crystal  case  method  remark  mean energy of the second-lowest Zr d level in the conduction band (above the valence band edge) [eV]  bottom of the second-lowest Zr d level in the conduction band (above the valence band edge) [eV]  top of the second-lowest Zr d level in the conduction band (above the valence band edge) [eV]  filling of the second-lowest Zr d level in the conduction band [%]  share on Zr of the second-lowest Zr d level in the conduction band [%]
heavily zirconium-doped β-Ga₂O₃ (C2/m) with dopants occupying 8.33% of the gallium sites (3.2×10²¹ atoms/cm³)  ordered neutral dopants, site CN = 6 (O neighbors), undoped-host lattice (r2SCAN), w/o SOC  LAK on r2SCAN geometries  not checked against measurements  5.66  5.29  5.99  0.0  70
InGaZnO4 (R3m) with Zr on 25% of the Zn sites (3.1×10²¹ cm⁻³)  crystal with Ga and Zn in separate layers, periodic array of neutral dopants, at the undoped r2SCAN lattice, no spin-orbit coupling  TASK on r2SCAN geometries  not checked against measurements; the valence band edge is ill-defined  5.39  5.18  5.75  0.0  69
In-site-doped InGaZnO₄ (R3m, Zr/(Zr + In) = 6.25 at.%, N_Zr = 7.7×10²⁰ cm⁻³)  Ga and Zn on separate crystal planes, periodically arranged neutral dopants, cell fixed to the undoped r2SCAN one, spin-orbit interaction omitted  LAK on r2SCAN geometries  not checked against measurements  5.06  4.82  5.37  0.0  62